First-principles data

Crystal  Space group  Theory  Volume [Å³/atom]
Ba4SiGe  R-3m  r2SCAN  42.7
ZrW3Se7Te  P3m1  r2SCAN+D3(BJ)  22.2